Simulation summary

compound & space group & method & remark & result \\
\hline
Mn2Cu2TeO6 & No. 12 & r2SCAN meta-GGA & not the ground state & magnetic moment per atom 0.73 Bohr magnetons per atom \\
hafnium ditelluride (HfTe2) & No. 194 & HSE06+D3(BJ) & - & average DOS within approximately ±0.2 eV of the Fermi level 0.142 states/eV per atom \\
InIrY & No. 12 & HSE06 hybrid DFT & - & θ_D from the mean sound velocity 228.4 K \\
Nb7V3 & No. 12 & DFT (PBEsol) & - & softest optical mode frequency at q = 0 (negative if unstable) 83.68 cm-1 \\